DFT results

## CaHfPd4P4 (space group C2/m), -2% uniaxial strain along [010]
PBE results
remark: doubtful: the cell's symmetry or starting geometry may have kept it from a lower structure
lattice parameter a: 11.12 Å
unit-cell edge length c: 7.975 Å
density ρ: 7.827 g cm⁻³
mean nearest-neighbor separation: 2.397 Å
d_min(Pd–first shell): 2.335 Å
first-shell Pd bond distance (max.): 3.050 Å

## AuCrNa4O5 (space group Cmcm, no. 63)
PBE+U results
lattice parameter a: 9.732 Å
length of lattice vector b: 5.842 Å
unit-cell edge length c: 10.59 Å

## CoO6Pr2Ti (space group Fm-3m, no. 225)
PBEsol results
lattice parameter a: 7.597 Å
density ρ: 7.341 g cm⁻³
mean nearest-neighbor separation: 2.045 Å

## O6Ti2Zr (space group C2, no. 5), +0.75% (100) biaxial strain
PBEsol results
lattice parameter a: 10.30 Å
length of lattice vector b: 5.772 Å
unit-cell edge length c: 6.455 Å
density ρ: 2.448 g cm⁻³
mean nearest-neighbor separation: 1.824 Å
d_min(Zr–first shell): 1.955 Å
measured: unstrained O6Ti2Zr (srilankite, Pbcn): density = 4.77 g/cm³